{"formula": "Pt3Ni", "sg": "No. 47", "case": "lattice parameters set to NiCu3 values", "xc": "BLYP", "density of states within about 0.2 eV of the Fermi energy [states/eV per atom]": 1.329}
{"formula": "CuWTaTi", "sg": "No. 216", "xc": "PBEsol", "density of states within about 0.2 eV of the Fermi energy [states/eV per atom]": 0.899, "average Fermi velocity [10⁵ m/s]": 3.364, "G_H [GPa]": 65.59, "Young's modulus E in the Hill approximation [GPa]": 177.4, "elastic stiffness constant C11 [GPa]": 256.5, "elastic stiffness constant C12 [GPa]": 172.4}